Calculated properties

theta-CuAl2 [I4/mcm] (r2SCAN structure) was studied in LAK + Boltzmann transport with a constant relaxation time (remark: the same calculation in r2SCAN missed its lab check on Hall coefficients for a constant mean free path; a component's sign depends on the scattering that is assumed), where its ordinary RH at 295 K (H ∥ a, low-field limit, negative if electron-like) equals 0.833 ×10⁻¹⁰ m³/C, its weak-field ordinary Hall constant at 295 K for a c-axis field (positive if hole-like) equals -0.031 ×10⁻¹⁰ m³/C and its direction-averaged ordinary low-field Hall coefficient RH at 295 K (negative for electrons) equals 0.545 ×10⁻¹⁰ m³/C.

HfPtAl [P-62c] (r2SCAN structure) was studied in r²SCAN + Boltzmann transport with a constant relaxation time (remark: this method missed its lab check on Hall coefficients for a constant mean free path; so anisotropic that a polycrystal's value can lie far from the mean), where its ordinary RH at 295 K (H ∥ a, low-field limit, negative if electron-like) equals 2.66 ×10⁻¹⁰ m³/C, its weak-field ordinary Hall constant at 295 K for a c-axis field (positive if hole-like) equals 62.8 ×10⁻¹⁰ m³/C and its direction-averaged ordinary low-field Hall coefficient RH at 295 K (negative for electrons) equals 22.7 ×10⁻¹⁰ m³/C.

La2RhIn8 [P4/mmm] (r2SCAN structure) was studied in HSE06 + Boltzmann transport with a constant relaxation time (remark: the same calculation in r2SCAN missed its lab check on Hall coefficients for a constant mean free path; so anisotropic that a polycrystal's value can lie far from the mean), where its ordinary RH at 295 K (H ∥ a, low-field limit, negative if electron-like) equals -2.47 ×10⁻¹⁰ m³/C, its weak-field ordinary Hall constant at 295 K for a c-axis field (positive if hole-like) equals -4.64 ×10⁻¹⁰ m³/C and its direction-averaged ordinary low-field Hall coefficient RH at 295 K (negative for electrons) equals -3.19 ×10⁻¹⁰ m³/C.

Y2Ni2In [P4/mbm] (r2SCAN structure) was studied in r²SCAN + spin-orbit coupling + Boltzmann transport with a constant relaxation time (remark: the same calculation in r2SCAN missed its lab check on Hall coefficients for a constant mean free path; a component's sign depends on the scattering that is assumed), where its ordinary RH at 295 K (H ∥ a, low-field limit, negative if electron-like) equals -0.767 ×10⁻¹⁰ m³/C, its weak-field ordinary Hall constant at 295 K for a c-axis field (positive if hole-like) equals -2.06 ×10⁻¹⁰ m³/C and its direction-averaged ordinary low-field Hall coefficient RH at 295 K (negative for electrons) equals -1.20 ×10⁻¹⁰ m³/C.

Within r²SCAN + Boltzmann transport with electron-phonon scattering, Ta2N [P-3m1] (remark: this method missed its lab check on Hall coefficients for a constant mean free path) is found to have an ordinary RH at 295 K (H ∥ a, low-field limit, negative if electron-like) of -1.30 ×10⁻¹⁰ m³/C, a weak-field ordinary Hall constant at 295 K for a c-axis field (positive if hole-like) of -1.27 ×10⁻¹⁰ m³/C, a direction-averaged ordinary low-field Hall coefficient RH at 295 K (negative for electrons) of -1.29 ×10⁻¹⁰ m³/C and a μ_Hall (295 K, e-ph scattering only, from direction-averaged quantities) of 7.2 cm²/Vs.

Within LAK + Boltzmann transport with a constant mean free path, YNiGe2 [Cmcm] (r2SCAN structure, axes a < c < b) (remark: the same calculation in r2SCAN missed its lab check; a component's sign depends on the scattering that is assumed) is found to have an ordinary RH at 295 K (H ∥ a, low-field limit, negative if electron-like) of 5.53 ×10⁻¹⁰ m³/C, a normal Hall coefficient at 295 K (low field along b, negative for n-type conduction) of 1.55 ×10⁻¹⁰ m³/C, a weak-field ordinary Hall constant at 295 K for a c-axis field (positive if hole-like) of 0.211 ×10⁻¹⁰ m³/C and a direction-averaged ordinary low-field Hall coefficient RH at 295 K (negative for electrons) of 2.43 ×10⁻¹⁰ m³/C.

Within LAK + Boltzmann transport with a constant relaxation time, L12 LaSn3 [Pm-3m] (r2SCAN structure) (remark: the same calculation in r2SCAN missed its lab check on Hall coefficients for a constant mean free path) is found to have an ordinary RH (295 K, B → 0) of -0.582 ×10⁻¹⁰ m³/C.

Rh3Bi2S2 [C2/m] (r2SCAN structure, axes c < b < a) was studied in LAK + Boltzmann transport with a constant mean free path (remark: the same calculation in r2SCAN missed its lab check; a component's sign depends on the scattering that is assumed; so anisotropic that a polycrystal's value can lie far from the mean), where its direction-averaged ordinary low-field Hall coefficient RH at 295 K (negative for electrons) equals -3.22 ×10⁻¹⁰ m³/C.